Computed values

Compound, Space group, System, Method, Remark, ΔE_f [eV]
Mg4La3Sc, P4/mmm, "neutral La vacancy (next to 6 La and 8 Mg), 32-atom cell, from the pure elements", GGA-PBEsol, -, 1.6
silver rhodium chloride Ag2RhCl6, R-3, "neutral rhodium-site vacancy (V_{Rh}), vs. pure elements, 36 atoms/cell", DFT-LDA, doubtful: it includes the strain energy of another functional's geometry, 3.1
Pt3Ag4 intermetallic, R3, "neutral platinum-on-silver antisite (Pt_{Ag}) (site 1 of 2), Ag-rich case, periodic cell with 28 atoms", PET-OMat-S (machine-learned potential), -, -0.1
hafnium zirconium niobium sulfide Hf2Zr2NbS10, P-3m1, "neutral niobium interstitial (Nb_{i}), vs. pure elements, 45 atoms/cell", optB88-vdW, doubtful: it includes the strain energy of another functional's geometry, 0.3
Hf5TiN5, C2/m, "neutral N vacancy (site 3 of 3), 33-atom cell, from the pure elements", HSE, doubtful: it includes the strain energy of another functional's geometry, 3.6
A15 Fe, Pm-3n, "neutral Fe vacancy (12-fold site), 32-atom cell, from the pure elements", SevenNet-l3i5 (machine-learned potential), -, 1.6
ZrNbMoIr intermetallic, F-43m, "neutral niobium-on-zirconium antisite (Nb_{Zr}), vs. pure elements, 32 atoms/cell", GGA-PBEsol, -, 0.7
Y5Rh2Sn intermetallic, Fmmm, "neutral tin-site vacancy (V_{Sn}), vs. pure elements, 32 atoms/cell", HSE, doubtful: it includes the strain energy of another functional's geometry, 2.6